[PBE] bcc Fe (#229) (remark: doubtful): aggregate Young's modulus Y (VRH) = 221.2 GPa, c12 = 145.5 GPa, c44 = 99.74 GPa [lab value: Young's modulus 200 GPa (α), C12 134.6 GPa (α), C44 117 GPa (bcc)]